Calculated properties

## rock salt zinc oxide, (1 1 0) face, t_film = 10.7 Å
PBE+D3 results
remark: doubtful: it includes the strain energy of another functional's geometry
surface energy: 1.81 J/m2

## Zn2CdS3 (space group Cmc21)
PBEsol results
volume: 20.9 Å³/atom

## ordered Al0.75In0.25P0.25As0.75 (space group Pmm2)
PBE results
density: 3.877 g/cm³
mean distance to the nearest neighbour: 2.454 Å
lattice constant a: 4.095 Å
lattice constant b: 8.166 Å
lattice constant c: 5.783 Å
mean distance from In to its 4 nearest neighbours: 2.607 Å

## t-hafnia, Ti(Hf) defect, -3% (001) epitaxial strain, dopant fraction 1/8
PBE results
calculated widest gap near the Fermi level: 3.359 eV
calculated gap between filled and empty levels: 3.359 eV
experiment: undoped HfO2 (monoclinic, P21/c): band gap = 6.0 eV (approximate)

## Cs2IBr (space group P4/mmm)
LDA results
shear modulus (Hill average): 5.80 GPa
Young's modulus (Hill average): 15.42 GPa
energy of mixing from CsI and CsBr in the Fm-3m structure: 19.87 meV/atom
Poisson's ratio (Hill average): 0.330
longitudinal speed of sound in a polycrystal: 2.359 km/s
transverse speed of sound in a polycrystal: 1.190 km/s

## rock salt lithium iodide, (1 1 0) face, t_film = 8.4 Å
LAK results
remark: doubtful: it includes the strain energy of another functional's geometry
surface energy: 0.17 J/m2

## Y2ScAlN4 (space group R3m)
PBEsol results
lattice constant a: 3.249 Å
lattice constant c: 31.51 Å

## ordered Zr0.25Ti0.75 (space group P63/mmc), (0001) face, t_film = 4.7 Å
rev-vdW-DF2 results
remark: doubtful: it includes the strain energy of another functional's geometry
surface energy: 1.82 J/m2

## ordered Cd0.5Zn0.5Te (space group P3m1), Sb(Cd) defect (site 3 of 3), 1/12 substitution
PBEsol results
substitution energy: 2.29 eV

## ordered Mn2RuSi0.5Ge0.5 (space group P-4m2)
vdW-DF results
remark: doubtful
calculated band gap: 0.00 eV

## CdI2-type magnesium iodide (space group P-3m1), sheet, 4L
r2SCAN+D3(BJ) results
ionization potential: 6.70 eV

## cesium hexachlororhenate (space group Fm-3m), Se(Cl) defect, 1/24 substitution
PBEsol results
lattice constant a: 10.21 Å
mean distance from the doped site to its nearest neighbour: 2.304 Å
change in volume per atom: -0.091 %